Simulation summary

hexagonal LaCu2 (0001) grown on orthorhombic AuSn4 (001) was studied in r2SCAN+rVV10, where its work of separation equals 2.15 J/m², its shortest distance across equals 2.56 Å and its contact potential equals 0.04 eV.
SiC (110) [F-43m] grown on monoclinic Ga2Se3 (010) was studied in r2SCAN+rVV10, where its work of separation equals 1.26 J/m², its shortest distance across equals 1.98 Å and its interface dipole equals 0.77 eV.
YB2 on ZnO(10-10) was studied in r2SCAN, where its interface energy equals -1.21 J/m².
Within r2SCAN with HSE06 band edges, the 4H-SiC (0001)/Sc3FeC4 interface (remark: this method failed its lab check) is found to have an electron barrier of 1.44 eV and a hole barrier of 1.70 eV.